DFT results

Hf4ZnN2S [P-6m2] was studied in DFT-PBEsol, where its cell volume per atom equals 15 Å3/atom.

Within DFT-r2SCAN, tetragonal PbMg4SeTe4 [I4/mmm] (at 4 GPa) is found to have a cell volume per atom of 25 Å3/atom.

Within DFT-HSE06, hexagonal V-Ir-Rh compound VIrRh [P6_3/mmc] is found to have a cell volume per atom of 13 Å3/atom.

trigonal strontium copper telluride SrCu2Te2 [P-3m1] was studied in SevenNet-l3i5 (machine-learned potential), where its cell volume per atom equals 26 Å3/atom.

orthorhombic Sc-Pt-Al compound Sc3Pt2Al [Immm] (-2% biaxial strain in the (001) plane) was studied in r2SCAN+SOC, where its cell volume per atom equals 18 Å3/atom.

Within DFT-PBEsol, Nb4Rh4Bi3Sb [P-43m] is found to have a cell volume per atom of 20 Å3/atom.

Within HSE12, tetragonal silver cadmium tin telluride Ag2CdSnTe4 [I-42m] is found to have a cell volume per atom of 34 Å3/atom.

Within DFT-r2SCAN, rhombohedral ordered Sn0.75Ge0.25O [R3] is found to have a cell volume per atom of 17 Å3/atom.

tetragonal Al3BN2P2 [P-4m2] (+1.6% biaxial strain in the (001) plane) was studied in DFT (LDA), where its cell volume per atom equals 13 Å3/atom.

Within PET-OMat-S (machine-learned potential), triclinic ordered AgTe0.25S1.75 [P1] is found to have a cell volume per atom of 24 Å3/atom.

monoclinic BaAg2SnS2Se2 [C2] (-2% biaxial strain in the (001) plane) was studied in DFT-PBEsol, where its cell volume per atom equals 25 Å3/atom.

orthorhombic ordered Hg0.75Zn0.25S0.25Te0.75 [Amm2] was studied in r2SCAN+SOC, where its cell volume per atom equals 31 Å3/atom.

orthorhombic W-Pd-Pt compound WPdPt [Cmcm] was studied in DFT (LDA), where its cell volume per atom equals 15 Å3/atom.

orthorhombic Ti-Pb compound Ti5Pb [Cmmm] was studied in GAM, where its cell volume per atom equals 19 Å3/atom.

Pb2ZnSn2S5 [R-3m] was studied in DFT-PBEsol, where its cell volume per atom equals 23 Å3/atom.

tetragonal molybdenum silicide Mo2Si [I4/mcm] was studied in SevenNet-l3i5 (machine-learned potential), where its cell volume per atom equals 15 Å3/atom.